| Compound | Symmetry | Functional | Result |
|---|---|---|---|
| CuS2 | Pa-3 | r2SCAN | formation energy -0.19 eV per atom |
| behierite (tantalum borate) | - | r2SCAN | Fröhlich coupling α of the electrons 3.81; Fröhlich coupling α of the holes 2.40; binding of the holes' large polaron 237.7 meV; mass of the holes' large polaron 3.257 mₑ; electronic permittivity behind the polarons 4.78; static permittivity behind the polarons 14.3 |